When an In atom (neighbours O at 2.05, 2.13, 2.14, 2.20, 2.24 and 2.64 Å; nearest metal Ga at 2.82 Å; 4.5 Å from the defect) at an O vacancy (charge +1; the missing O was bonded to 1 Ga and 2 Zn; nearest metals Ga at 1.5 Å, Zn at 2.0 Å, Zn at 2.0 Å, Ga at 2.9 Å and Ga at 3.0 Å) in amorphous InGaZnO4 cooled from the melt at 3 K/ps is calculated with DFT-r2SCAN (remark: a learned potential made the glass; this form is never the stable one in HSE06), the local s spin magnetization inside the PAW sphere is 0.002 electrons, the p-orbital spin population in the atom's PAW sphere is 0.001 electrons and the l = 2 spin population in the atom's PAW augmentation sphere is 0.001 electrons.